Computed values

brannerite-type MnV₂O₆, biaxially strained by -3% in the (010) plane, cell otherwise fixed / GGA-PBEsol (remark: doubtful) / strain energy: 15.15 meV per atom
rhombohedral ordered Cd₀.₈Zn₀.₂Se₀.₈Te₀.₂ (space group R3m), uniaxial [0001] strain of -1% / Stillinger-Weber (force field) / strain energy: 0.660 meV per atom / uniaxial stress (+ tensile, − compressive): -0.766 GPa